We ran r2SCAN on HSE06 geometries on a C substitutional on O next to a La substitutional on Hf in monoclinic hafnia (P2_1/c) (charge +2, spin 1/2, on the O site with 3 Hf at a mean 2.08 Å, about C1 symmetry, nucleus: O with 1 C at 1.40 Å and 3 Hf at 2.22 to 2.39 Å, 1.4 Å from the atom with the most spin) (remark: in a test radical the isotropic part was over 25% off the all-electron value) and found that its isotropic hyperfine parameter a for ¹⁷O is -27.5 MHz and its electron–nuclear dipolar coupling constant T for ¹⁷O (A∥ = A_iso + 2T) is -17.6 MHz.